TiVPd4 (C2/m) by WC → density of electronic states g(E) within roughly 0.4 eV on either side of the Fermi level 0.861 states/eV per atom
Al4InP4Sb (R3m) by r2SCAN+D3(BJ)-ATM → calculated largest spacing between adjacent energy levels near the Fermi level 0.553 eV, calculated electronic gap between occupied and empty levels 0.553 eV
Al2B3P4As (Cm) by r²SCAN → calculated VBM–CBM gap 0.00 eV
CoRh2Ir8(001) slab (C2/m), thickness t = 11.6 Å by r²SCAN → specific surface energy 3.01 J/m2